Calculated properties

β-Si3N4(10-10) with 4.5 NH2 and 4.5 NH per nm², etch step (*N)SiF3 + H2O(g) → *NH + SiF3(OH)(g) (H2O breaking the last Si-N back bond; once the site has reacted with 2 HF; the site also has a dative bond to *NH2), 1.32 nm² cell
functional: HSE06-D3(BJ)//r²SCAN+rVV10 with a CCSD(T) cluster correction
remark: not checked against measurements
ΔE_ads prior to reaction (< 0 when bound): -0.60 eV
energy of the separated products relative to the separated reactants: -0.08 eV

Si(111) with a single chlorine atom chemisorbed on each first-layer silicon atom, etch step (*Si)3SiCl + H2O(g) → (*Si)2SiCl(OH) + *SiH (H2O breaking the Si-Si back bond), 1.15 nm² cell
functional: r²SCAN+rVV10
remark: not checked against measurements
ΔE_ads prior to reaction (< 0 when bound): -0.14 eV
reaction energy from separated reactants to product: 0.40 eV

hydroxylated α-cristobalite SiO2(101) (4.9 OH/nm², single silanols), etch step (*CH2)SiF3 + H2O(g) → *CH3 + SiF3(OH)(g) (H2O breaking the last Si-C back bond), 1.63 nm² cell
functional: RPBE//r²SCAN+rVV10
remark: not checked against measurements
ΔE_ads prior to reaction (< 0 when bound): -0.28 eV
energy of the separated products relative to the separated reactants: -0.89 eV
ΔE_rxn (separated reactants → separated products, best site found): -0.92 eV
energy of reaction from infinitely separated reactants to surface-bound products prior to desorption: -1.09 eV
desorption energy E_des of the volatile product: 0.20 eV

Ge(111) with a single hydrogen atom chemisorbed on each first-layer germanium atom, etch step (*Ge)SiF3 + HF(g) → *GeH + SiF4(g) (HF breaking the last Si-Ge back bond), 1.25 nm² cell
functional: HSE06-D3(BJ)//r²SCAN+rVV10 with a ωB97M-V cluster correction
remark: not checked against measurements
ΔE_ads prior to reaction (< 0 when bound): -0.21 eV
energy of the separated products relative to the separated reactants: -1.04 eV
energy of reaction from infinitely separated reactants to surface-bound products prior to desorption: -1.25 eV
desorption energy E_des of the volatile product: 0.21 eV

bare α-Al2O3(0001), reaction BCl3 → BCl2* + Cl* (dissociative adsorption), 1.37 nm² cell
functional: HSE06-D3(BJ)//r²SCAN+rVV10
remark: not checked against measurements
adsorption energy of the reactant before it reacts (negative values mean binding): -2.13 eV

bare amorphous InGaZnO4, etch step Br2(g) → Br (on 1 In and 1 Zn) + Br (on 1 O) (Br2 breaking its Br-Br bond), 1.16 nm² cell
functional: r²SCAN+rVV10
remark: not checked against measurements; one patch of a glass that a learned potential made
ΔE_ads prior to reaction (< 0 when bound): -1.48 eV

hydroxylated hexagonal La2O3(0001), with 10.0 OH per nm², reaction OH* + tBuOH → OtBu* + H2O (surface group's replacement), 1.20 nm² cell
functional: RPBE//r²SCAN+rVV10
remark: not checked against measurements
adsorption energy of the reactant before it reacts (negative values mean binding): -0.17 eV